Calculated properties

gaseous Se(OH)(OtBu)⁻, doublet, anion of: (tert-butoxo)(hydroxo)selenium by ωB97X-D3(BJ) -> shortest Se-O distance (center to ligand) 1.987 Å, longest Se-O distance (center to ligand) 2.026 Å, O-Se-O angle 160 degrees